r2SCAN0 gives monoclinic Ir2SbAsTe2 (space group P21, No. 4) (remark: doubtful: it includes the strain energy of another functional's geometry) an excess enthalpy over a mechanical mixture of Pca21 IrAsTe and Pca21 IrSbTe of 26.94 meV/atom.